trigonal ScPd2In2 [#164] was studied in DFT-r2SCAN, where its energy of formation equals -0.74 eV/atom. orthorhombic NaGdTiO4 [#57] was studied in r²SCAN+U, where its energy of formation equals -3.25 eV/atom. Within r²SCAN+rVV10, orthorhombic SrIn2Te2Se2 [#66] is found to have an energy of formation of -1.02 eV/atom. tetragonal ScTiAs [#139] (NM calculation) was studied in DFT-r2SCAN, where its energy of formation equals -1.10 eV/atom.